tetragonal HfSiN2 in P4/mmm; GGA-PBE; volume per atom 11 A^3/atom
hexagonal NbTiAlC in P-6m2; PET-OMAD-S (machine-learned potential); volume per atom 14 A^3/atom